| Crystal | Space group | System | Method | Elastic strain energy [meV/atom] | Shear stress component [GPa] |
|---|---|---|---|---|---|
| Fe2RhCo | P4/mmm, #123 | +1.12% [100]/[001] shear strain | PET-OMat-S (machine-learned potential) | 0.515 | 1.182 |